[r²SCAN] Ti-In compound Ti5In4 (I4/mmm): largest sphere-integrated spin magnetisation = 0.65 Bohr magnetons
[r2SCAN+U] CuZnF4 (Cmmm): largest sphere-integrated spin magnetisation = 0.82 Bohr magnetons
[r2SCAN+U] CuMgGe2O6 (C2/c): largest sphere-integrated spin magnetisation = 0.76 Bohr magnetons
[r2SCAN+rVV10] K3Sc2PaSe6 (potassium scandium protactinium selenide) (C2/m): largest sphere-integrated spin magnetisation = 1.10 Bohr magnetons
[r2SCAN+rVV10] LaMnInSe3 (lanthanum manganese indium selenide) (P21/m): largest sphere-integrated spin magnetisation = 4.14 Bohr magnetons
[r2SCAN+U] GdV(PO4)2 (C2): largest sphere-integrated spin magnetisation = 6.88 Bohr magnetons
[r2SCAN+rVV10] NaLa6OsI12 (sodium lanthanum osmium iodide) (R-3): largest sphere-integrated spin magnetisation = 0.16 Bohr magnetons
[r²SCAN] scheelite-type CsRuO4 (I41/a): largest sphere-integrated spin magnetisation = 0.37 Bohr magnetons